DFT results

We ran r2SCAN on an In atom (bonded to 4 O; to 5 O without the defect; 2.45 Å from the defect) at an O vacancy (charge +2; the missing O was bonded to 2 In and 1 Ga; nearest metals Ga at 2.1 Å, In at 2.4 Å, In at 2.8 Å, Ga at 3.5 Å and In at 3.8 Å) in amorphous InGaZnO4 quenched at 270 K/ps (remark: not checked against measurements; a learned potential made the glass; includes a lasting rearrangement of the glass; without the cell's charged background, about 0.2 eV higher per unit of positive charge; with the core hole its sign may differ) and found that its In 1s binding energy shift without final-state effects, relative to the In average in the defect-free film is 0.93 eV and its defect-induced initial-state shift in the In 1s binding energy of the same atom is 0.79 eV.